Computed values

At the GGA-PBEsol level, NaFeO₂ (space group P2/c) shows an average of the 4 shortest interatomic distances from the Fe site of 2.000 Å.